First-principles data

Formula	Symmetry	System	Method	Change in total supercell magnetisation on introducing a vacancy [μB]
orthorhombic SrPtSn	Pnma, no. 62	neutral vacancy on the Sn sublattice	r²SCAN	0.00